Simulation summary

rev-vdW-DF2 predicts that RhCl(PF3)2(a) → Rh(PF3)2(a) + Cl(a) on the Rh(211) surface with a preadsorbed boron density of 11.2 atoms/nm² (supercell area of 1.78 nm²) (remark: this method missed its lab check on clean surfaces' barriers; the surface itself rearranges; only an estimate, as no saddle converged) has an energy of the transition state relative to the gas-phase reactant of -3.86 eV.
rev-vdW-DF2 gives the reaction Ru(EtCp)2* → Ru(EtCp)* + (EtCp)* on Ru(0001) precovered with 7.5 CO per nm² (1.59 nm² cell) (remark: this method missed its lab check on clean surfaces' barriers; any barrier to entering the layer is left out; DFT didn't follow the whole path) an energy of the transition state relative to the gas-phase reactant of -0.68 eV.
RPBE//rev-vdW-DF2 predicts that the decomposition Mo((CH3)3CN)2(N(CH3)2)2(a) → Mo((CH3)3CN)2(N(CH3)2)(a) + N(CH3)2(a) on pre-covered Mo(321), 9.0 NH nm⁻² (supercell area of 1.67 nm²) (remark: the layer rearranges into a higher form than its reference, and a lower one may exist; the search may have missed a lower arrangement of the layer; any barrier to entering the layer is left out) has an energy of the transition state relative to the gas-phase reactant of 1.33 eV.
RPBE//rev-vdW-DF2 predicts that the reaction RuF5* → RuF4* + F* on Al-terminated RuAl(100) precovered with 11.2 F per nm² (1.07 nm² cell) (remark: the surface itself rearranges; the layer rearranges into a higher form than its reference, and a lower one may exist; any barrier to entering the layer is left out) has an energy of the transition state relative to the gas-phase reactant of -2.17 eV.
r2SCAN+rVV10//rev-vdW-DF2 predicts that the reaction Ir(MeCp)(cod)* → Ir(cod)* + (MeCp)* on Ir(211) precovered with 5.5 H per nm² (1.82 nm² cell, cod: 1,5-cyclooctadiene) (remark: the same calculation in rev-vdW-DF2 missed its lab check on clean surfaces' barriers; any barrier to entering the layer is left out; the top lies below the separated reactants or products) has an energy of the transition state relative to the gas-phase reactant of -3.72 eV.